Formula & Space group & Functional & Average formation energy E$_f$ for a vacancy set [eV] \\
\hline
Y2NiAlGe5 & Amm2 & r²SCAN & 1.28 \\